DFT results

MnCu2Ga3 in P4/mmm by PBEsol+DMFT => largest lasting magnetic moment of any d shell in the paramagnetic regime 2.618 μ_B, largest equal-time local magnetic moment of any d shell 3.013 μ_B
tetragonal FePt3 in P4/mmm, no. 123, Sb_Fe, site fraction 1/8 by PBEsol+DMFT => largest lasting magnetic moment of any d shell in the paramagnetic regime 2.946 μ_B, largest equal-time local magnetic moment of any d shell 3.079 μ_B